The (111) surface plane of Ca₂RuH₆ (#225) (4.1 Å film) was studied in r2SCAN, where its surface energy per unit area equals 0.60 J m⁻². The (100) surface plane of Ta₂MoSi₂ (#127) (13.1 Å film) was studied in HSE03 (remark: doubtful: it includes the strain energy of another functional's geometry), where its surface energy per unit area equals 2.57 J m⁻². The (100) surface of Mg4Zr5 (I4/mmm) (18.8 Å film) was studied in PET-OMat-S (machine-learned potential), where its surface energy per unit area equals 1.32 J m⁻². The (110) surface plane of Rh₃PtAl₄ (#123) (4.1 Å film) was studied in PET-MAD-S 1.6 (machine-learned potential), where its surface energy per unit area equals 1.88 J m⁻². The (11-20) surface of InVSe2 (P-6m2) (9.8 Å film) was studied in r2SCAN, where its surface energy per unit area equals 0.70 J m⁻². Within EAM (force field), the (10-10) surface plane of ZrNiAuAl (#164) (11.0 Å film) is found to have a surface energy per unit area of 1.51 J m⁻². Within r2SCAN, the (100) surface plane of Ta₂PtPd₄ (#12) (8.9 Å film) is found to have a surface energy per unit area of 2.24 J m⁻². Within PBEsol, the (001) surface plane of ZrTa₈Nb₂ (#12) (21.4 Å film) is found to have a surface energy per unit area of 2.77 J m⁻². The (10-11) surface plane of Ba₂SeH₂ (#164) (10.4 Å film) was studied in SCAN+rVV10 (remark: doubtful: it includes the strain energy of another functional's geometry), where its surface energy per unit area equals 0.78 J m⁻². The (110) surface of Fe2CoPd3 (P4/mmm) (3.7 Å film) was studied in HSE06 (remark: doubtful: it includes the strain energy of another functional's geometry), where its surface energy per unit area equals 1.54 J m⁻². The (11-20) surface of V3WAl2C2 (P3m1) (4.4 Å film) was studied in PET-OMAD-S (machine-learned potential), where its surface energy per unit area equals 2.93 J m⁻². The (110) surface of Nb2VAu (P4/mmm) (6.8 Å film) was studied in HISS (remark: doubtful: it includes the strain energy of another functional's geometry), where its surface energy per unit area equals 2.11 J m⁻². The (110) surface of Hf5Fe4Zn (P4/mmm) (6.6 Å film) was studied in PBEsol, where its surface energy per unit area equals 2.29 J m⁻². The (311) surface plane of cuprite (Cu₂O) (7.6 Å film) was studied in HISS (remark: doubtful: it includes the strain energy of another functional's geometry), where its surface energy per unit area equals 1.58 J m⁻². Within r2SCAN, the (110) surface plane of MgPdAuZn (#216) (6.6 Å film) is found to have a surface energy per unit area of 1.06 J m⁻². Within PBEsol, the (110) surface plane of L21 Ni₂CuSb (4.2 Å film) is found to have a surface energy per unit area of 1.22 J m⁻². The (001) surface of CrNi4 (I4/m) (3.4 Å film) was studied in PBEsol, where its surface energy per unit area equals 2.79 J m⁻². The (010) surface plane of HfNiGe (#62) (9.6 Å film) was studied in HSE12s (remark: doubtful: it includes the strain energy of another functional's geometry), where its surface energy per unit area equals 2.34 J m⁻². The (010) surface of Ga5P4Sb (Cm) (7.9 Å film) was studied in HSE06, where its surface energy per unit area equals 0.70 J m⁻². The (100) surface plane of TiNbSi₄ (#12) (20.4 Å film) was studied in r2SCAN, where its surface energy per unit area equals 1.64 J m⁻². Within PET-OMAD-S (machine-learned potential), the (110) surface plane of ZrRhCuIn (#216) (11.3 Å film) is found to have a surface energy per unit area of 1.49 J m⁻². Within HSE06, the (101) surface of Ti4Ru5Ge (P4/mmm) (9.0 Å film) (remark: doubtful: it includes the strain energy of another functional's geometry) is found to have a surface energy per unit area of 3.07 J m⁻². The (11-20) surface of Y3GeTe2 (P-3m1) (8.5 Å film) was studied in HSE06 (remark: doubtful: it includes the strain energy of another functional's geometry), where its surface energy per unit area equals 1.04 J m⁻². Within r2SCAN+SOC, the (110) surface plane of Sc₅SnBi₄ (#87) (6.6 Å film) (remark: doubtful: it includes the strain energy of another functional's geometry) is found to have a surface energy per unit area of 0.81 J m⁻².